crystal	symmetry	case	method	remark	result
CoAg5 intermetallic	Cmmm, orthorhombic	-	LDA	not the ground state	calculated band gap E_g 0.00 eV
Ba3BrCl5	Amm2, orthorhombic	-	optB88-vdW	-	average electron effective mass 0.57 m₀
CaLaAuCu	F-43m	-	r2SCAN	-	formation energy from the elements -0.49 eV atom⁻¹
Au2CuAgIn8 intermetallic	I4/mmm, tetragonal	-	PBEsol	-	formation energy from the elements -0.14 eV atom⁻¹
Hf5Cr	Cmmm	-	HSE12s	-	lowest zone-center optical phonon frequency (negative if imaginary) 28.42 cm-1
cobalt silicide (Co4Si)	I4/m, tetragonal	-0.5% uniaxial strain along [001]	r2SCAN	-	average strain perpendicular to the loading direction 0.174 %
BaInGeH	P3m1, trigonal	-	r2SCAN	-	hole effective mass m_h* harmonically averaged over directions 0.118 m₀
Au2AgNiIn2 intermetallic	C2, monoclinic	-	PBEsol	without LO-TO splitting	ω_max(Γ) 233 cm-1
MgZrIrIn intermetallic	F-43m, cubic	+3% biaxial strain in the (001) plane	PET-OMat-S (machine-learned potential)	without LO-TO splitting	ω_max(Γ) 275 cm-1
strontium zinc fluoride (SrZn2F6)	C2/m, monoclinic	-	vdW-DF-cx	-	V/N 14.7 Å³ per atom
Zr3SSe3Te2	P3m1, trigonal	-	r2SCAN-L	-	calculated band gap E_g 0.00 eV
1T-niobium(IV) selenide	P-3m1, trigonal	+5.4% shear strain between [11-20] and [0001]	GFN1-xTB (tight binding)	without LO-TO splitting	ω_max(Γ) 274 cm-1